First-principles data

With r²SCAN+rVV10, we obtain for ordered Sn0.5Si0.5Te(110) surface (Pm, #6) (remark: may be polar) a specific surface energy of 0.36 J/m². With r²SCAN, we obtain for iron cobaltite(103) surface (Imma, #74) (remark: may be polar) a specific surface energy of 1.38 J/m². Calculations on UAl(111) surface (Pmma, #51) with r²SCAN yield a specific surface energy of 1.42 J/m². Calculations on the (111) surface of MgAg5Al2 (Fmm2) with r²SCAN yield a specific surface energy of 0.95 J/m².